DFT results

According to r2SCAN+rVV10, an Al atom (in AlCl2; bonded to 2 Cl, and to 2 O of the surface) of the adsorbed product of the step O-H* + AlCl3 → O-AlCl2* + HCl on hydroxylated hexagonal La2O3(0001), with 10.0 OH per nm² (coverage 0.83 per nm²) (remark: one of several forms of this termination; the surface is metastable, as it has a lower form; the product may have lower forms) has a smallest bond length d(Al–Cl) of 2.15 Å, a longest Al–Cl bond of 2.19 Å, a shortest adsorbate–surface Al–O distance of 1.71 Å, a maximum bond length r_max(Al–O_surf) of 1.79 Å and a vertical position with respect to the top non-H surface atom prior to adsorption of 1.1 Å.